Relaxed structures from a DFT study of these cases:
- bis(ethylcyclopentadienyl)ruthenium adsorbed on W(110), with half a layer of O in threefold hollows (2×1)
- the reaction Ru(EtCp)2 → C14H17Ru* + H* (by C-H scission, with the H going to the surface's O; Ru(EtCp)2 = bis(ethylcyclopentadienyl)ruthenium) on W(110), with half a layer of O in threefold hollows (2×1)
- the reaction Ru(EtCp)2 → C14H17Ru* + H* (by C-H scission, on the surface's metal atoms; Ru(EtCp)2 = bis(ethylcyclopentadienyl)ruthenium) on W(110), with half a layer of O in threefold hollows (2×1)
- the reaction Ru(EtCp)2 → Ru(EtCp)* + EtCp* (Ru(EtCp)2 = bis(ethylcyclopentadienyl)ruthenium) on W(110), with half a layer of O in threefold hollows (2×1)

They can include metastable forms and reference structures, such as a clean host or a free molecule. Learned potentials proposed many of the starting structures, and made any amorphous part.

A slab (C14H18O8RuW64), relaxed in r2SCAN+rVV10 with the first 32 atoms held:
105
Lattice="10.9511 0 0 -3.6504 10.3248 0 0 0 30" pbc="T T F"
W 0.913 1.291 6
W 3.65 1.291 6
W 6.388 1.291 6
W 9.126 1.291 6
W 0 3.872 6
W 2.738 3.872 6
W 5.476 3.872 6
W 8.213 3.872 6
W -0.913 6.453 6
W 1.825 6.453 6
W 4.563 6.453 6
W 7.301 6.453 6
W -1.825 9.034 6
W 0.913 9.034 6
W 3.65 9.034 6
W 6.388 9.034 6
W 0 0 8.235
W 2.738 0 8.235
W 5.476 0 8.235
W 8.213 0 8.235
W -0.913 2.581 8.235
W 1.825 2.581 8.235
W 4.563 2.581 8.235
W 7.301 2.581 8.235
W -1.825 5.162 8.235
W 0.913 5.162 8.235
W 3.65 5.162 8.235
W 6.388 5.162 8.235
W -2.738 7.744 8.235
W 0 7.744 8.235
W 2.738 7.744 8.235
W 5.476 7.744 8.235
W 0.904 1.3 10.498
W 3.634 1.305 10.457
W 6.379 1.3 10.499
W 9.108 1.302 10.46
W -0.011 3.881 10.5
W 2.718 3.882 10.458
W 5.467 3.882 10.498
W 8.195 3.883 10.461
W -0.925 6.465 10.501
W 1.807 6.463 10.457
W 4.556 6.463 10.498
W 7.284 6.467 10.466
W -1.835 9.042 10.504
W 0.895 9.046 10.458
W 3.643 9.043 10.498
W 6.373 9.044 10.465
W 5.381 0.084 12.659
W 10.853 0.089 12.656
W 1.839 2.556 12.716
W 7.317 2.556 12.716
W 4.462 2.664 12.661
W 9.94 2.664 12.668
W 0.928 5.135 12.712
W 6.4 5.137 12.714
W 3.544 5.237 12.655
W 9.027 5.242 12.659
W 0.021 7.72 12.708
W 5.487 7.718 12.724
W 2.635 7.829 12.659
W 8.11 7.817 12.694
W -0.893 10.304 12.71
W 4.58 10.301 12.717
O 4.969 6.059 13.842
O 1.338 0.902 13.86
O 6.813 0.907 13.861
O 0.422 3.486 13.863
O 5.894 3.489 13.857
O -0.476 6.068 13.859
O -1.366 8.671 13.858
O 4.066 8.651 13.858
H 7.579 9.03 15.56
H 7.553 3.766 15.692
H -1.762 6.867 15.681
C 7.268 8.025 15.806
H -1.048 4.585 15.926
C 8.134 6.877 15.899
C 5.965 7.625 16.251
H 5.087 8.251 16.29
C 7.361 5.765 16.375
C 7.838 4.359 16.571
C 6.027 6.241 16.588
C 9.339 4.235 16.793
H 5.197 5.637 16.924
H 9.62 3.194 16.964
H 7.291 3.917 17.41
H -1.296 4.827 17.655
Ru 7.378 7.359 17.884
H -1.742 9.429 18.817
C -2.402 8.659 19.186
H 5.898 4.639 19.252
H -1.07 6.863 19.299
C -2.048 7.299 19.438
H 6.589 9.723 19.396
C 7.163 8.813 19.491
H 8.401 4.596 19.728
C 7.741 6.601 19.901
C 6.667 7.549 19.932
H 5.65 7.342 20.228
C 6.31 4.54 20.258
C 7.695 5.169 20.336
H 6.349 3.481 20.512
H 5.616 5.02 20.95
H 8.064 5.105 21.367

A slab (C14H18O8RuW64), relaxed in r2SCAN+rVV10 with the first 32 atoms held:
105
Lattice="10.9511 0 0 -3.6504 10.3248 0 0 0 30" pbc="T T F"
W 0.913 1.291 6
W 3.65 1.291 6
W 6.388 1.291 6
W 9.126 1.291 6
W 0 3.872 6
W 2.738 3.872 6
W 5.476 3.872 6
W 8.213 3.872 6
W -0.913 6.453 6
W 1.825 6.453 6
W 4.563 6.453 6
W 7.301 6.453 6
W -1.825 9.034 6
W 0.913 9.034 6
W 3.65 9.034 6
W 6.388 9.034 6
W 0 0 8.235
W 2.738 0 8.235
W 5.476 0 8.235
W 8.213 0 8.235
W -0.913 2.581 8.235
W 1.825 2.581 8.235
W 4.563 2.581 8.235
W 7.301 2.581 8.235
W -1.825 5.162 8.235
W 0.913 5.162 8.235
W 3.65 5.162 8.235
W 6.388 5.162 8.235
W -2.738 7.744 8.235
W 0 7.744 8.235
W 2.738 7.744 8.235
W 5.476 7.744 8.235
W 0.902 1.301 10.5
W 3.633 1.304 10.46
W 6.379 1.299 10.499
W 9.109 1.302 10.46
W -0.011 3.883 10.502
W 2.718 3.884 10.459
W 5.467 3.881 10.498
W 8.196 3.882 10.46
W -0.925 6.465 10.503
W 1.806 6.464 10.461
W 4.556 6.462 10.499
W 7.283 6.465 10.461
W -1.835 9.046 10.499
W 0.895 9.046 10.46
W 3.642 9.042 10.499
W 6.371 9.047 10.462
W 5.378 0.084 12.662
W 10.851 0.088 12.667
W 1.84 2.562 12.715
W 7.317 2.554 12.714
W 4.464 2.665 12.662
W 9.941 2.666 12.668
W 0.925 5.138 12.721
W 6.398 5.137 12.707
W 3.544 5.241 12.66
W 9.027 5.242 12.666
W 0.019 7.717 12.716
W 5.492 7.721 12.715
W 2.636 7.827 12.664
W 8.116 7.83 12.665
W -0.895 10.304 12.711
W 4.577 10.299 12.714
O -1.39 8.658 13.847
O 1.348 0.917 13.856
O 6.816 0.904 13.861
O 0.421 3.488 13.867
O 5.903 3.486 13.857
O -0.492 6.072 13.868
O 4.977 6.054 13.854
O 4.073 8.651 13.861
H 7.853 5.341 15.058
H 5.678 7.691 15.433
C 6.662 8 15.757
H 6.514 10.246 15.788
C 7.085 9.351 16
C 7.663 5.621 16.12
C 7.699 7.11 16.214
H 6.646 5.267 16.315
H 3.946 9.023 16.584
C -2.563 9.3 16.578
H -1.253 5.14 16.682
C -2.188 7.931 16.71
H -1.96 10.154 16.846
H 8.554 3.817 16.9
H 2.288 8.521 16.921
C 8.678 4.897 16.987
H -1.25 7.57 17.104
C 3.231 8.818 17.383
H 3.824 6.779 17.766
Ru 6.95 8.293 17.885
H 3.053 9.75 17.924
H 8.557 5.177 18.037
C 3.744 7.724 18.313
C 5.067 8.018 18.95
H 3.008 7.551 19.108
H 5.144 10.256 19.059
H 5.901 5.971 19.301
C 5.609 9.305 19.271
C 6.017 7.041 19.397
C 6.879 9.122 19.9
C 7.131 7.718 19.98
H -3.421 9.907 20.253
H 8.008 7.254 20.405

A slab (C14H18O8RuW64), relaxed in r2SCAN+rVV10 with the first 32 atoms held:
105
Lattice="10.9511 0 0 -3.6504 10.3248 0 0 0 30" pbc="T T F"
W 0.913 1.291 6
W 3.65 1.291 6
W 6.388 1.291 6
W 9.126 1.291 6
W 0 3.872 6
W 2.738 3.872 6
W 5.476 3.872 6
W 8.213 3.872 6
W -0.913 6.453 6
W 1.825 6.453 6
W 4.563 6.453 6
W 7.301 6.453 6
W -1.825 9.034 6
W 0.913 9.034 6
W 3.65 9.034 6
W 6.388 9.034 6
W 0 0 8.235
W 2.738 0 8.235
W 5.476 0 8.235
W 8.213 0 8.235
W -0.913 2.581 8.235
W 1.825 2.581 8.235
W 4.563 2.581 8.235
W 7.301 2.581 8.235
W -1.825 5.162 8.235
W 0.913 5.162 8.235
W 3.65 5.162 8.235
W 6.388 5.162 8.235
W -2.738 7.744 8.235
W 0 7.744 8.235
W 2.738 7.744 8.235
W 5.476 7.744 8.235
W 0.902 1.301 10.5
W 3.631 1.303 10.459
W 6.379 1.3 10.498
W 9.108 1.3 10.459
W -0.013 3.884 10.5
W 2.719 3.882 10.46
W 5.466 3.881 10.498
W 8.196 3.884 10.463
W -0.924 6.462 10.503
W 1.808 6.464 10.459
W 4.556 6.462 10.498
W 7.286 6.463 10.465
W -1.835 9.044 10.5
W 0.896 9.049 10.458
W 3.642 9.043 10.499
W 6.371 9.045 10.46
W 5.378 0.087 12.662
W 10.853 0.084 12.667
W 1.837 2.556 12.717
W 7.311 2.552 12.707
W 4.458 2.66 12.661
W 9.939 2.659 12.658
W 0.932 5.137 12.709
W 6.4 5.142 12.714
W 3.546 5.247 12.663
W 9.025 5.237 12.69
W 0.021 7.726 12.708
W 5.491 7.719 12.716
W 2.643 7.829 12.66
W 8.116 7.832 12.666
W -0.897 10.306 12.716
W 4.58 10.299 12.716
O -0.463 6.093 13.844
O 1.334 0.906 13.864
O 6.815 0.907 13.86
O 0.418 3.486 13.86
O 5.892 3.473 13.855
O 4.982 6.07 13.861
O 4.075 8.65 13.861
O -1.392 8.657 13.855
H 6.696 5.083 15.338
H 8.864 3.483 15.708
C 7.679 5.402 15.653
C 8.805 4.542 15.919
H 0.9 5.013 16.007
C 8.012 6.713 16.133
H 7.372 7.583 16.091
H 6.425 2.741 16.421
C -1.118 5.324 16.538
C -1.617 6.66 16.66
C 0.256 4.845 16.88
H 5.882 1.15 16.955
H 0.224 3.761 17.02
H -1.077 7.498 17.074
C 6.003 2.19 17.262
H 5.009 2.595 17.46
Ru 8.038 5.295 17.793
H 1 6.593 17.937
C 0.869 5.522 18.099
H 7.867 1.82 18.283
H 1.851 5.101 18.318
C 6.901 2.291 18.491
H 5.254 4.783 18.474
C 6.239 4.797 18.916
C 7.15 3.69 18.965
H 0.231 5.39 18.975
H 6.456 1.72 19.315
C 6.861 5.93 19.519
C 8.34 4.158 19.615
H 6.427 6.913 19.623
H 9.22 3.562 19.809
C 8.163 5.536 19.953
H -2.066 6.168 20.448

A slab (C14H18O8RuW64), relaxed in r2SCAN+rVV10 with the first 32 atoms held:
105
Lattice="10.9511 0 0 -3.6504 10.3248 0 0 0 30" pbc="T T F"
W 0.913 1.291 6
W 3.65 1.291 6
W 6.388 1.291 6
W 9.126 1.291 6
W 0 3.872 6
W 2.738 3.872 6
W 5.476 3.872 6
W 8.213 3.872 6
W -0.913 6.453 6
W 1.825 6.453 6
W 4.563 6.453 6
W 7.301 6.453 6
W -1.825 9.034 6
W 0.913 9.034 6
W 3.65 9.034 6
W 6.388 9.034 6
W 0 0 8.235
W 2.738 0 8.235
W 5.476 0 8.235
W 8.213 0 8.235
W -0.913 2.581 8.235
W 1.825 2.581 8.235
W 4.563 2.581 8.235
W 7.301 2.581 8.235
W -1.825 5.162 8.235
W 0.913 5.162 8.235
W 3.65 5.162 8.235
W 6.388 5.162 8.235
W -2.738 7.744 8.235
W 0 7.744 8.235
W 2.738 7.744 8.235
W 5.476 7.744 8.235
W 0.901 1.3 10.5
W 3.631 1.302 10.459
W 6.38 1.301 10.499
W 9.107 1.302 10.461
W -0.012 3.883 10.501
W 2.719 3.88 10.457
W 5.468 3.881 10.498
W 8.197 3.886 10.467
W -0.924 6.462 10.504
W 1.808 6.464 10.457
W 4.556 6.462 10.497
W 7.285 6.463 10.464
W -1.834 9.045 10.499
W 0.896 9.048 10.458
W 3.642 9.044 10.499
W 6.37 9.046 10.461
W 5.377 0.085 12.662
W 10.853 0.085 12.666
W 1.838 2.554 12.717
W 7.315 2.557 12.715
W 4.458 2.659 12.658
W 9.941 2.662 12.661
W 0.935 5.135 12.707
W 6.395 5.136 12.715
W 3.546 5.243 12.657
W 9.022 5.241 12.694
W 0.022 7.725 12.707
W 5.493 7.721 12.718
W 2.643 7.829 12.658
W 8.118 7.829 12.657
W -0.898 10.302 12.717
W 4.579 10.301 12.717
O 5.886 3.484 13.845
O 1.333 0.903 13.864
O 6.812 0.909 13.861
O 0.422 3.487 13.863
O -0.439 6.087 13.851
O 4.975 6.062 13.852
O -1.395 8.65 13.861
O 4.068 8.652 13.86
H 6.238 7.953 15.293
H -1.273 4.225 15.711
H -1.831 6.87 15.687
C 8.714 4.671 15.908
C 8.419 6.079 15.904
C 7.521 3.983 16.3
C 7.045 6.26 16.278
C 6.337 7.575 16.328
H 7.403 2.913 16.386
H 4.293 6.879 16.403
C 6.499 4.956 16.513
H 5.478 4.742 16.788
H 6.976 8.311 16.826
C 4.961 7.529 16.969
H 4.513 8.523 16.993
H -1.788 8.523 17.642
Ru 8.133 5.306 17.916
H 5.024 7.151 17.993
H -1.982 9.971 18.639
C -1.744 8.907 18.663
H -0.352 6.41 18.999
H -0.714 8.808 19.01
C -1.284 5.965 19.313
H 7.209 8.357 19.273
H -0.792 3.78 19.359
C -1.516 4.568 19.501
C 8.452 6.672 19.591
C -2.708 8.154 19.572
C 8.074 4.397 19.897
C 7.47 5.691 19.949
H 7.586 3.459 20.11
H 6.444 5.902 20.213
H -2.612 8.535 20.596

A slab (C14H18O8RuW64), relaxed in r2SCAN+rVV10 with the first 32 atoms held:
105
Lattice="10.9511 0 0 -3.6504 10.3248 0 0 0 30" pbc="T T F"
W 0.913 1.291 6
W 3.65 1.291 6
W 6.388 1.291 6
W 9.126 1.291 6
W 0 3.872 6
W 2.738 3.872 6
W 5.476 3.872 6
W 8.213 3.872 6
W -0.913 6.453 6
W 1.825 6.453 6
W 4.563 6.453 6
W 7.301 6.453 6
W -1.825 9.034 6
W 0.913 9.034 6
W 3.65 9.034 6
W 6.388 9.034 6
W 0 0 8.235
W 2.738 0 8.235
W 5.476 0 8.235
W 8.213 0 8.235
W -0.913 2.581 8.235
W 1.825 2.581 8.235
W 4.563 2.581 8.235
W 7.301 2.581 8.235
W -1.825 5.162 8.235
W 0.913 5.162 8.235
W 3.65 5.162 8.235
W 6.388 5.162 8.235
W -2.738 7.744 8.235
W 0 7.744 8.235
W 2.738 7.744 8.235
W 5.476 7.744 8.235
W 0.903 1.301 10.501
W 3.633 1.302 10.462
W 6.379 1.3 10.5
W 9.108 1.302 10.459
W -0.01 3.882 10.5
W 2.719 3.884 10.461
W 5.466 3.88 10.498
W 8.196 3.882 10.46
W -0.923 6.463 10.501
W 1.806 6.465 10.462
W 4.553 6.462 10.496
W 7.284 6.464 10.459
W -1.835 9.044 10.502
W 0.894 9.045 10.462
W 3.641 9.044 10.499
W 6.372 9.047 10.46
W 5.377 0.083 12.666
W 10.851 0.086 12.663
W 1.841 2.558 12.718
W 7.318 2.555 12.718
W 4.466 2.665 12.664
W 9.94 2.665 12.662
W 0.926 5.137 12.719
W 6.403 5.136 12.708
W 3.548 5.245 12.662
W 9.028 5.246 12.666
W 0.016 7.718 12.721
W 5.487 7.72 12.704
W 2.636 7.827 12.663
W 8.114 7.824 12.667
W -0.896 10.3 12.718
W 4.575 10.301 12.713
O 4.995 6.072 13.847
O 1.342 0.91 13.861
O 6.811 0.905 13.862
O 0.417 3.486 13.858
O 5.904 3.488 13.86
O -0.491 6.069 13.862
O 4.079 8.65 13.857
O -1.399 8.656 13.86
H 6.83 7.664 15.131
H 6.517 9.956 15.288
H 3.982 4.415 15.55
H 7.23 5.081 15.846
H 3.315 7.074 15.848
H 2.227 2.722 16.083
C 7.096 7.308 16.122
H 9.975 1.027 16.344
H 1.562 4.346 16.279
C 6.281 10.261 16.316
C 7.306 5.944 16.494
H 5.259 9.935 16.515
C 3.712 4.23 16.594
C 2.301 3.643 16.669
C 3.565 6.825 16.869
H 4.44 3.505 16.971
H -2.674 10.001 17.061
C 7.288 8.142 17.267
C 7.268 9.637 17.293
C 3.833 5.507 17.359
Ru 5.622 6.748 17.606
H 2.031 3.411 17.701
C 7.625 5.927 17.885
C 3.705 7.751 17.945
H 3.548 8.817 17.891
H 7.046 9.973 18.311
C 7.61 7.275 18.358
H 7.843 5.05 18.474
C 4.138 5.632 18.753
C 4.063 7.012 19.113
H 4.379 4.814 19.415
H 7.818 7.592 19.369
H 4.233 7.421 20.097

A slab (C14H18O8RuW64), relaxed in r2SCAN+rVV10 with the first 32 atoms held:
105
Lattice="10.9511 0 0 -3.6504 10.3248 0 0 0 30" pbc="T T F"
W 0.913 1.291 6
W 3.65 1.291 6
W 6.388 1.291 6
W 9.126 1.291 6
W 0 3.872 6
W 2.738 3.872 6
W 5.476 3.872 6
W 8.213 3.872 6
W -0.913 6.453 6
W 1.825 6.453 6
W 4.563 6.453 6
W 7.301 6.453 6
W -1.825 9.034 6
W 0.913 9.034 6
W 3.65 9.034 6
W 6.388 9.034 6
W 0 0 8.235
W 2.738 0 8.235
W 5.476 0 8.235
W 8.213 0 8.235
W -0.913 2.581 8.235
W 1.825 2.581 8.235
W 4.563 2.581 8.235
W 7.301 2.581 8.235
W -1.825 5.162 8.235
W 0.913 5.162 8.235
W 3.65 5.162 8.235
W 6.388 5.162 8.235
W -2.738 7.744 8.235
W 0 7.744 8.235
W 2.738 7.744 8.235
W 5.476 7.744 8.235
W 0.903 1.301 10.501
W 3.633 1.306 10.457
W 6.38 1.3 10.499
W 9.109 1.301 10.462
W -0.011 3.883 10.502
W 2.718 3.884 10.459
W 5.468 3.882 10.5
W 8.195 3.882 10.46
W -0.923 6.464 10.499
W 1.807 6.464 10.461
W 4.555 6.462 10.497
W 7.283 6.464 10.462
W -1.836 9.045 10.501
W 0.895 9.046 10.459
W 3.642 9.042 10.5
W 6.372 9.046 10.462
W 5.379 0.085 12.66
W 10.85 0.081 12.672
W 1.838 2.56 12.716
W 7.316 2.554 12.716
W 4.462 2.664 12.661
W 9.941 2.662 12.667
W 0.926 5.138 12.72
W 6.403 5.136 12.72
W 3.543 5.241 12.659
W 9.029 5.239 12.656
W 0.017 7.72 12.711
W 5.486 7.715 12.713
W 2.635 7.829 12.665
W 8.107 7.817 12.668
W -0.894 10.308 12.707
W 4.577 10.299 12.716
O 4.971 6.068 13.842
O 1.346 0.915 13.859
O 6.813 0.904 13.861
O 0.419 3.488 13.866
O 5.895 3.482 13.858
O -0.494 6.069 13.863
O 4.081 8.648 13.864
O -1.376 8.677 13.85
H 6.583 9.641 15.156
H -2.078 7.222 15.425
H 7.992 4.681 15.745
C 7.892 6.931 15.764
C 7.436 5.583 15.963
C 6.866 7.832 16.225
C 6.924 9.323 16.163
H -2.985 9.647 16.225
C 6.131 5.647 16.54
H -0.429 5.735 16.553
C 5.782 7.02 16.697
H 5.508 4.8 16.783
H 1.261 6.103 16.904
H 9.827 0.796 17.097
H 4.848 7.389 17.09
H 5.007 9.804 17.056
C 6.064 10.04 17.193
C 0.298 5.862 17.358
H -0.15 7.926 17.799
H 0.406 4.903 17.869
Ru 7.581 6.594 17.877
H 6.35 9.746 18.205
C -0.135 6.963 18.319
C -1.478 6.748 18.947
H 9.257 4.518 19.043
H 0.61 7.061 19.119
C 8.852 5.495 19.26
H -2.184 8.839 19.31
C -2.367 7.778 19.398
C 7.595 5.752 19.889
C 7.429 7.168 19.975
H 6.896 5.008 20.239
H 6.583 7.683 20.404

A slab (C14H18O8RuW64), relaxed in r2SCAN+rVV10 with the first 32 atoms held:
105
Lattice="10.9511 0 0 -3.6504 10.3248 0 0 0 30" pbc="T T F"
W 0.913 1.291 6
W 3.65 1.291 6
W 6.388 1.291 6
W 9.126 1.291 6
W 0 3.872 6
W 2.738 3.872 6
W 5.476 3.872 6
W 8.213 3.872 6
W -0.913 6.453 6
W 1.825 6.453 6
W 4.563 6.453 6
W 7.301 6.453 6
W -1.825 9.034 6
W 0.913 9.034 6
W 3.65 9.034 6
W 6.388 9.034 6
W 0 0 8.235
W 2.738 0 8.235
W 5.476 0 8.235
W 8.213 0 8.235
W -0.913 2.581 8.235
W 1.825 2.581 8.235
W 4.563 2.581 8.235
W 7.301 2.581 8.235
W -1.825 5.162 8.235
W 0.913 5.162 8.235
W 3.65 5.162 8.235
W 6.388 5.162 8.235
W -2.738 7.744 8.235
W 0 7.744 8.235
W 2.738 7.744 8.235
W 5.476 7.744 8.235
W 3.636 1.302 10.445
W 9.108 1.313 10.44
W 0.904 1.303 10.487
W 6.379 1.295 10.491
W -0.02 3.882 10.488
W 2.719 3.89 10.479
W 5.443 3.876 10.473
W 8.19 3.886 10.463
W -0.921 6.463 10.511
W 1.826 6.458 10.489
W 4.55 6.458 10.518
W 7.289 6.469 10.484
W 0.915 9.04 10.46
W 3.652 9.046 10.492
W 6.383 9.049 10.453
W -1.821 9.053 10.483
W 10.875 0.087 12.638
W 4.447 2.646 12.638
W 9.918 2.686 12.636
W 5.398 0.063 12.659
W 1.814 2.536 12.698
W 7.299 2.536 12.704
W 0.93 5.132 12.727
W 6.381 5.083 12.688
W 8.999 5.247 12.748
W -0.004 7.722 12.68
W 5.496 7.729 12.71
W 2.655 7.818 12.741
W 8.115 7.835 12.726
W -0.882 10.306 12.683
W 4.598 10.302 12.681
W 3.544 5.206 12.789
O 6.817 0.885 13.846
O 1.344 0.891 13.851
O 0.381 3.405 13.87
O 5.861 3.408 13.86
O -0.454 6.075 13.868
O -1.311 8.704 13.865
O 4.205 8.748 13.882
O 5.179 6.095 13.964
Ru 7.176 6.447 14.698
C 2.271 5.431 14.82
H 1.749 7.642 14.826
H 1.226 5.093 14.887
C 2.494 6.861 15.06
H 3.229 2.7 15.15
H -1.125 7.302 15.677
H 5.917 9.6 15.66
C 3.1 4.733 15.801
H -2.483 9.643 15.819
H 9.155 4.707 15.974
C -2.072 6.936 16.029
C 3.119 3.272 16.086
C 3.412 6.99 16.093
H 0.974 2.951 16.186
C 8.526 5.555 16.198
C 3.761 5.698 16.541
C 7.811 7.755 16.506
H 3.804 7.929 16.457
H 10.202 0.661 16.557
C -3.121 9.244 16.611
C 6.457 9.899 16.563
H 4.006 3.038 16.683
C 7.211 5.518 16.723
C 1.857 2.78 16.803
H 6.63 4.628 16.909
C 6.77 6.875 16.889
H 1.928 1.708 16.997
H 5.805 7.184 17.251
H 4.436 5.471 17.355
H 5.845 9.623 17.426
H -2.624 9.502 17.556
H 1.725 3.3 17.754

A slab (C14H18O8RuW64), relaxed in r2SCAN+rVV10 with the first 32 atoms held:
105
Lattice="10.9511 0 0 -3.6504 10.3248 0 0 0 30" pbc="T T F"
W 0.913 1.291 6
W 3.65 1.291 6
W 6.388 1.291 6
W 9.126 1.291 6
W 0 3.872 6
W 2.738 3.872 6
W 5.476 3.872 6
W 8.213 3.872 6
W -0.913 6.453 6
W 1.825 6.453 6
W 4.563 6.453 6
W 7.301 6.453 6
W -1.825 9.034 6
W 0.913 9.034 6
W 3.65 9.034 6
W 6.388 9.034 6
W 0 0 8.235
W 2.738 0 8.235
W 5.476 0 8.235
W 8.213 0 8.235
W -0.913 2.581 8.235
W 1.825 2.581 8.235
W 4.563 2.581 8.235
W 7.301 2.581 8.235
W -1.825 5.162 8.235
W 0.913 5.162 8.235
W 3.65 5.162 8.235
W 6.388 5.162 8.235
W -2.738 7.744 8.235
W 0 7.744 8.235
W 2.738 7.744 8.235
W 5.476 7.744 8.235
W 8.198 3.89 10.447
W 7.282 6.468 10.435
W 6.369 9.046 10.445
W 0.91 1.295 10.496
W 3.645 1.292 10.495
W 6.375 1.303 10.52
W 9.109 1.304 10.45
W -0.006 3.88 10.498
W 2.726 3.878 10.463
W 5.468 3.883 10.494
W -0.919 6.458 10.488
W 1.811 6.463 10.461
W 4.548 6.465 10.496
W -1.835 9.041 10.484
W 0.896 9.049 10.487
W 3.629 9.049 10.51
W 9.037 5.258 12.641
W 8.101 7.832 12.621
W 10.841 0.084 12.651
W 1.811 2.568 12.715
W 7.318 2.555 12.685
W 4.439 2.66 12.69
W 9.935 2.67 12.656
W 0.936 5.139 12.721
W 3.555 5.246 12.663
W 6.408 5.153 12.682
W -0.023 7.709 12.704
W 5.476 7.724 12.702
W 2.641 7.821 12.698
W 4.574 10.306 12.7
W 5.363 0.073 12.825
W -0.929 10.314 12.754
O 6.009 3.554 13.845
O 1.279 0.924 13.86
O 6.941 0.954 13.904
O 0.409 3.492 13.868
O -0.492 6.041 13.867
O 4.99 6.061 13.855
O -1.464 8.575 13.851
H 1.464 8.617 13.885
O 4.122 8.648 13.885
C 4.223 0.64 14.637
H 4.592 2.889 14.96
C 4.004 2 15.172
H 8.148 2.27 15.594
H -0.203 9.05 15.561
C -0.145 10.123 15.605
H 3.611 4.731 15.945
H 3.983 9.976 16.099
C 3.149 1.967 16.321
H 6.509 4.076 16.259
H 8.178 4.646 16.271
C 2.856 0.6 16.579
C 7.974 2.529 16.643
H 1.609 3.367 16.582
Ru 5.031 0.835 16.685
C 7.475 3.962 16.753
C 7.087 0.099 16.917
C 2.585 3.15 17.038
C 3.456 4.397 16.975
H 8.955 2.447 17.131
C 7.083 1.491 17.247
H 2.239 0.233 17.386
H 4.437 4.211 17.416
H 2.987 5.222 17.513
H 7.372 4.275 17.794
H 2.373 8.669 17.811
C 2.571 9.73 17.813
H 2.385 2.875 18.077
C 6.182 1.653 18.35
C 5.658 0.37 18.703
H 5.953 2.584 18.846
H 4.958 0.167 19.5

A slab (C14H18O8RuW64), relaxed in r2SCAN+rVV10 with the first 32 atoms held:
105
Lattice="10.9511 0 0 -3.6504 10.3248 0 0 0 30" pbc="T T F"
W 0.913 1.291 6
W 3.65 1.291 6
W 6.388 1.291 6
W 9.126 1.291 6
W 0 3.872 6
W 2.738 3.872 6
W 5.476 3.872 6
W 8.213 3.872 6
W -0.913 6.453 6
W 1.825 6.453 6
W 4.563 6.453 6
W 7.301 6.453 6
W -1.825 9.034 6
W 0.913 9.034 6
W 3.65 9.034 6
W 6.388 9.034 6
W 0 0 8.235
W 2.738 0 8.235
W 5.476 0 8.235
W 8.213 0 8.235
W -0.913 2.581 8.235
W 1.825 2.581 8.235
W 4.563 2.581 8.235
W 7.301 2.581 8.235
W -1.825 5.162 8.235
W 0.913 5.162 8.235
W 3.65 5.162 8.235
W 6.388 5.162 8.235
W -2.738 7.744 8.235
W 0 7.744 8.235
W 2.738 7.744 8.235
W 5.476 7.744 8.235
W 1.814 6.474 10.449
W 0.889 9.045 10.449
W 0.89 1.315 10.512
W 3.631 1.305 10.456
W 6.375 1.296 10.496
W 9.112 1.302 10.475
W 0 3.883 10.512
W 2.722 3.885 10.456
W 5.474 3.875 10.497
W 8.211 3.869 10.483
W -0.923 6.464 10.491
W 4.556 6.461 10.496
W 7.283 6.462 10.455
W -1.838 9.044 10.496
W 3.639 9.042 10.49
W 6.37 9.045 10.46
W 5.358 0.076 12.647
W 9.025 5.263 12.634
W 10.839 0.083 12.671
W 1.844 2.555 12.712
W 4.451 2.679 12.661
W 6.39 5.136 12.706
W 0.931 5.167 12.679
W 3.556 5.25 12.658
W 0.011 7.732 12.703
W 5.497 7.717 12.715
W 2.638 7.835 12.655
W 8.113 7.825 12.665
W -0.918 10.306 12.711
W 4.557 10.284 12.702
W 7.311 2.554 12.755
W 9.89 2.598 12.814
O 6.759 0.847 13.85
O -0.444 6.085 13.846
O 1.341 0.909 13.881
O 5.891 3.488 13.873
O 4.989 6.071 13.864
O 4.071 8.639 13.858
O -1.402 8.651 13.861
O 0.531 3.54 13.994
C 8.926 2.799 14.795
H 0.285 3.469 14.981
H 8.863 5.05 15.165
C 8.666 4.041 15.516
H 8.607 0.704 15.565
C 8.532 1.767 15.74
H 1.94 5.033 15.725
H 1.934 2.336 15.962
H 5.987 5.543 16.275
H -0.166 6.277 16.389
H 1.279 7.283 16.486
Ru -0.881 2.932 16.745
C 1.306 2.585 16.807
C 8.048 3.781 16.773
C 1.656 5.174 16.776
C 7.973 2.361 16.903
C 0.78 6.412 16.915
C 1.04 3.911 17.292
H 5.397 4.248 17.31
C 6.027 5.141 17.289
H 2.603 5.331 17.308
H 0.661 0.567 17.517
C 0.645 1.639 17.64
C 7.467 4.804 17.692
H 8.082 5.708 17.66
H 7.578 1.83 17.758
H 5.6 5.881 17.968
H 0.566 6.634 17.963
C 0.197 3.767 18.44
C -0.042 2.372 18.655
H 7.495 4.433 18.721
H -0.194 4.573 19.042
H -0.649 1.95 19.441
